Simulation summary

amorphous InGaZnO4 (a-InGaZnO4), Ga atom (neighbours O at 1.88, 1.90, 1.95 and 2.01 Å; H at 1.67 Å; nearest metal In at 2.95 Å; 1.67 Å from the defect) at an O vacancy holding two H (charge 0; as two H on metals; the missing O was bonded to 2 In, 1 Ga and 1 Zn; nearest metals Ga at 2.1 Å, In at 2.2 Å, Zn at 2.3 Å, In at 2.5 Å and Zn at 3.2 Å) | HSE06 on r2SCAN geometries (remark: such values missed their lab check; a learned potential made the glass; the sign means little, as η is near 1) | ⁷¹Ga C_Q: 8.6 MHz | quadrupole asymmetry parameter η: 0.98